Computed values

[PET-OMAD-S (machine-learned potential)] MoReO₆ in P4mm: elastic stiffness c44 = 67.31 GPa, Poisson's ratio ν_H in the Hill approximation = 0.288, polycrystalline longitudinal elastic wave velocity v_l = 7.941 km/s, S-wave velocity of the polycrystalline material = 4.332 km/s, elastic Debye temperature θ_D = 605.7 K